{"compound": "Ta2NbAsP2 (010) surface", "space_group": "Amm2, No. 38", "system": "film 10.0 angstroms in thickness", "method": "PBEsol", "surface energy σ [J/m²]": 2.85}
{"compound": "Mo3Co3Al2 (10-10) surface", "space_group": "R32, No. 155", "system": "film 6.0 angstroms in thickness", "method": "PBEsol", "DOS near EF (about ±0.2 eV) [states/eV per atom]": 1.159}
{"compound": "GaAl3P3As", "space_group": "Pm, No. 6", "system": "neutral arsenic vacancy (VAs), 32-atom supercell", "method": "WC", "remark": "doubtful", "total magnetic moment per cell [Bohr magnetons]": 0.392, "largest local spin magnetic moment μ_spin [Bohr magnetons]": 0.087}
{"compound": "ZnGa2SeTe3", "space_group": "P1, No. 1", "method": "HSEsol", "cell volume per atom [Å³/atom]": 28.0}